First-principles data

With ωB97M-V//r2SCAN+rVV10, we obtain for the reaction Ru(tmm)(CO)3 → Ru(tmm)(CO)2* + CO (Ru(tmm)(CO)3 = tricarbonyl(trimethylenemethane)ruthenium) at a full inhibitor layer of pyridine (bound by pyridine + H* → C5H6N*; 1.4 per nm²) on amorphous TiO2 with 4.1 OH/nm² (1.46 nm² supercell) (remark: not checked against measurements; one patch of a glass that a learned potential made; the reference layer relaxed to a lower form) a reaction energy from the separated reactants to the adsorbed products of 0.12 eV.

Calculations on the elementary step CH3N* + * → CH3* + N* on Mo(321) with optB88-vdW//rev-vdW-DF2 (remark: not checked against measurements) yield a reaction energy for separately adsorbed reactants and products of -0.66 eV.

With optB88-vdW//rev-vdW-DF2, we obtain for the reaction Ir(acac)* → Ir* + acac* on Ir(111) (acac: acetylacetonate) (remark: this method puts whole depositions too far uphill) a reaction energy for separately adsorbed reactants and products of 0.53 eV.

With r2SCAN+rVV10//rev-vdW-DF2, we obtain for the elementary step CH3CH2CH2CH2* + * → CH3CH2CHCH2* + H* on Ru(10-11) (remark: not checked against measurements) a reaction energy for separately adsorbed reactants and products of -0.57 eV.

Calculations on the reaction Mo(NtBu)2(NMe2)2 → Mo(NtBu)2(NMe2)* + NMe2* (Mo(NtBu)2(NMe2)2 = bis(tert-butylimido)bis(dimethylamido)molybdenum) at a full inhibitor layer of trimethoxy(propyl)silane (bound by Si(nPr)(OMe)3 → SiC5H13O2* + CH2O* + ½ H2; 2.0 per nm²), less one molecule per cell, on bare W(110) (1.48 nm² cell) with rev-vdW-DF2//r2SCAN+rVV10 (remark: not checked against measurements; the reference layer relaxed to a lower form) yield a reaction energy from the separated reactants to the adsorbed products of -1.35 eV.

Calculations on scission of surface-bound CH3N(C)CH2CHNC into surface-bound CH3N(C)CH2CH and CN on the Al/Co termination of CoAl(110) with rev-vdW-DF2 (remark: not checked against measurements; the program warned about an electronic state) yield a reaction energy for separately adsorbed reactants and products of -0.22 eV.

With optB88-vdW//rev-vdW-DF2, we obtain for the reaction CH3NH* → CH3* + NH* on Al/Ni-terminated NiAl(110) (remark: not checked against measurements) a reaction energy for separately adsorbed reactants and products of -0.02 eV.

With RPBE//rev-vdW-DF2, we obtain for the reaction Ti(N(CH3)2)(NH2)* → Ti(N(CH3)2)(NH)* + H* on N/Ti-terminated TiN(100) (remark: this method puts whole depositions too far uphill) a reaction energy for separately adsorbed reactants and products of 0.65 eV.

Calculations on the reaction [CH3S]* + Hf(NMe2)4 → NMe2* + [CH3S]Hf(NMe2)3 (Hf(NMe2)4 = tetrakis(dimethylamido)hafnium) at a full inhibitor layer of methanethiol (bound by MeSH + OH* → CH3S* + H2O; 3.3 per nm²) on amorphous HfO2 with 6.7 OH/nm² (1.19 nm² supercell) with optB88-vdW//r2SCAN+rVV10 (remark: not checked against measurements; one patch of a glass that a learned potential made; the separated products may be too high) yield a reaction energy to the fully separated products, referenced to the separated reactants of -0.10 eV.

With rev-vdW-DF2//r2SCAN+rVV10, we obtain for the reaction CH3* + H* → CH4(g) (recombinative desorption) at two neighbouring top atoms (Si-CH3 and Ge-H) on otherwise hydrogen-terminated Si(111) surface (1.15 nm² surface cell) (remark: not checked against measurements; a state with two lone dangling bonds may have a lower, spin-polarized form) a reaction energy to the separated products of 1.81 eV, a reaction energy, final state = products on the surface before desorption of 1.70 eV and an energy cost of desorbing the gaseous product from the surface of 0.11 eV.

Calculations on the elementary step SiF2N(CH3)2* → SiFN(CH3)2* + F* over the silicon-terminated (021) facet of C49-phase TiSi2 (axis convention a < c < b) with optB88-vdW//rev-vdW-DF2 (remark: not checked against measurements) yield a reaction energy for separately adsorbed reactants and products of 0.15 eV.

Calculations on the reaction O-[C3H9Si]* + Mo(NtBu)2(NMe2)2 → O-Mo(NtBu)2(NMe2)* + [C3H9Si]NMe2 (Mo(NtBu)2(NMe2)2 = bis(tert-butylimido)bis(dimethylamido)molybdenum) at a full inhibitor layer of (dimethylamino)trimethylsilane (bound by SiMe3(NMe2) + H* → SiC3H9* + C2H7N; 2.8 per nm²), less one molecule per cell, on amorphous SiO2 with 4.1 OH/nm² (1.45 nm² supercell) with r2SCAN+rVV10 (remark: not checked against measurements; one patch of a glass that a learned potential made; the slab has a lower form) yield a reaction energy from the separated reactants to the adsorbed products of 0.82 eV and a reaction energy to the fully separated products, referenced to the separated reactants of 0.37 eV.